DFT results

Crystal; Space group; Theory; f-electron excitation energy to the unoccupied bands in the Hubbard-I approximation [eV]
tetragonal TmWIr6; P4/mmm, tetragonal; DFT-PBEsol; 3.2
cubic ytterbium oxychloride; P213, cubic; DFT-PBEsol; 7.8
tetragonal SmZn2Ga2; I4/mmm, tetragonal; DFT-PBEsol; 5.7
rhombohedral Ba2EuSbO6; R-3, rhombohedral; DFT-PBEsol; 8.1
Sr2EuSbO6; Fm-3m; DFT-PBEsol; 8.1
LiEuOSe; P4/nmm; DFT-PBEsol; 8.1
rhombohedral EuSiF6; R-3m, rhombohedral; DFT-PBEsol; 4.6
rhombohedral EuZr(BO3)2; R-3c, rhombohedral; DFT-PBEsol; 3.2
trigonal EuSi(PO4)2; P-3, trigonal; DFT-PBEsol; 3.9
tetragonal SmGaGe; I41md, tetragonal; DFT-PBEsol; 5.9
tetragonal sodium europium molybdate; I-4m2, tetragonal; DFT-PBEsol; 8.2
hexagonal Sm5CuPb3; P63/mcm, hexagonal; DFT-PBEsol; 5.4
rhombohedral ordered SmMg1.5Cd0.5; R-3m, rhombohedral; DFT-PBEsol; 5.4
tetragonal CePt4Al4; P4/nmm, tetragonal; DFT-PBEsol; 1.7
orthorhombic U4BeSi3; Pmm2, orthorhombic; DFT-PBEsol; 0.3
monoclinic Eu(OH)2I; P21/m, monoclinic; DFT-PBEsol; 8.6
trigonal EuHfSbO6; P312, trigonal; DFT-PBEsol; 8.2
rhombohedral holmium(III) sulfide; R-3c, rhombohedral; DFT-PBEsol; 6.2
EuWO4Cl; C2/m; DFT-PBEsol; 8.5
orthorhombic YbAu; Pnma, orthorhombic; DFT-PBEsol; 0.1
orthorhombic Ce2MnN3; Immm, orthorhombic; DFT-PBEsol; 0.7
monoclinic europium oxysulfate; C2/c, monoclinic; DFT-PBEsol; 8.7
orthorhombic Li3SmTl4; Cmcm, orthorhombic; DFT-PBEsol; 5.5
EuOBr; P4/nmm; DFT-PBEsol; 8.4
rhombohedral Eu(PF6)Cl; R3m, rhombohedral; DFT-PBEsol; 3.6
rhombohedral EuScO3; R-3, rhombohedral; DFT-PBEsol; 7.6
GdAu2In; Fm-3m; DFT-PBEsol; 8.0
C15 EuIr2; -; DFT-PBEsol; 6.1
orthorhombic Eu2InN; Cmcm, orthorhombic; DFT-PBEsol; 0.1
tetragonal NaEuTiO4; P4/nmm, tetragonal; DFT-PBEsol; 8.3
tetragonal SrEuSe2; I41/amd, tetragonal; DFT-PBEsol; 1.9
trigonal K4Li2Pr4Bi5; P-3m1, trigonal; DFT-PBEsol; 4.4